Simulation summary

Q: What does DFT-HSE06 give for a Cl–Ca defect pair (ClO–CaAl) in α-aluminium oxide (R-3c) (charge +1, spin 1/2, about C1 symmetry, nucleus: Ca with 7 O at 2.09 to 2.86 Å and 1 Cl at 2.51 Å, part of the defect, 4.0 Å from the atom with the most spin) (remark: the isotropic part lacks core polarization)?
A: The isotropic ⁴³Ca hyperfine coupling a is -12.8 MHz and the axial ⁴³Ca hyperfine coupling b (A∥ = a + 2b) is -3.73 MHz.